DFT results

| formula | system | functional | remark | result |
|---|---|---|---|---|
| polar orthorhombic (Pca21) ZrO2 with La on 6.25% of the cation sites and compensating vacancies on 1.56% of the O sites | (111) film at -2% biaxial strain, one quasi-random Zr30La2O63 cell, uniform polarization reversal with the polar and spacer layers swapping roles | r2SCAN+rVV10 | not checked against measurements | switching barrier 40.3 meV per formula unit; energy of the reversed state relative to the start, with the dopants left in place 32.5 meV per formula unit; spontaneous polarization (half the charge switched along c) 50.0 μC/cm²; spontaneous polarization (normal to the film) 29.8 μC/cm² |
| Pca21 HfO2 with N replacing 3.12% of the anions and H replacing 3.12% of the anions | stress-free, Hf32O60N2H2 cell, uniform polarization reversal with oxygen crossing the cation planes, through Pbcm | HSE06 on r2SCAN+rVV10 geometries | not checked against measurements | switching barrier 188.0 meV per formula unit |
| polar orthorhombic ZrO2 (space group Pca2_1) with 6.25% of the cations replaced by La and 6.25% by Nb | (001) film at 0% biaxial strain, one quasi-random Zr28La2Nb2O64 cell, lowest unconstrained path found for polarization reversal in 32 formula units | r2SCAN+rVV10 | not checked against measurements | switching barrier 18.1 meV per formula unit |
| Ga and Gd co-doped wurtzite AlN (12.5% and 12.5% of cation sites, respectively) | stress-free, one quasi-random Al36Ga6Gd6N48 cell, uniform polarization reversal through the layered hexagonal structure | r2SCAN+rVV10 | not checked against measurements | switching barrier 266.3 meV per formula unit; energy of the reversed state relative to the start, with the dopants left in place -1.1 meV per formula unit |